DFT results

PET-OMat-S (machine-learned potential) run on CdRhF6 (space group R-3) finished: lowest Γ-point phonon frequency excluding acoustic modes (imaginary reported as negative) = 97.75 1/cm
HSE06 run on Sn₂PtAuPd (space group P3m1), on the lattice of PdAuNiSn2 finished: lowest Γ-point phonon frequency excluding acoustic modes (imaginary reported as negative) = 52.19 1/cm
HSE06+D3(BJ) run on ZrHf₃S₈ (space group P3̄m1) finished: lowest Γ-point phonon frequency excluding acoustic modes (imaginary reported as negative) = 61.52 1/cm
rigid-ion Morse (force field) run on MgBa₂O₃ (space group Immm) finished: lowest Γ-point phonon frequency excluding acoustic modes (imaginary reported as negative) = -230.7 1/cm